| Formula | Symmetry | System | Theory | Theoretical Eg [eV] |
|---|---|---|---|---|
| tetragonal K₃InBr₄ | I4/mmm, no. 139 | (100) surface, 13.1 Å thick layer | r2SCAN meta-GGA | 3.19 |
| trigonal SnZnSSe | P3m1, no. 156 | 2D form, 2L | DFT-LDA | 1.04 |
| monoclinic Bi₆Se₂S₄Te₃ | Cm, no. 8 | - | PBEsol0 | 2.37 |
| rhombohedral Ir₂CoPt | R3m, no. 160 | - | HISS | 0.00 |